Calculated properties

According to PET-OMat-S (machine-learned potential), TiMnIrNi in P4₂/mmc, tetragonal has a V/N of 13 Å^3/atom. According to DFT (r2SCAN), Ta5Mn4Fe in P4/mmm (at 16 GPa) has a V/N of 13 Å^3/atom. At the DFT (r2SCAN) level, VNi₂Si in P2₁/m, monoclinic shows a V/N of 11 Å^3/atom. According to hybrid DFT (HSE06), In2GaAs3 in I4/mmm has a V/N of 22 Å^3/atom.